Computed values

| Compound | System | Functional | Total spin-up minus spin-down population of the Si atoms [electrons] | Total spin-up minus spin-down population of the W atoms [electrons] |
|---|---|---|---|---|
| c-Si | substitutional W impurity, 0 charge state, spin-1, nearly tetrahedral (Td) | r2SCAN on HSE06 geometries | 0.48 | 1.52 |